A neutral K vacancy in RbKAuSb [Ama2] (32-atom cell) was studied in r2SCAN+D3(BJ), where its calculated widest gap near the Fermi level equals 1.225 eV and its calculated gap between filled and empty levels equals 0.000 eV.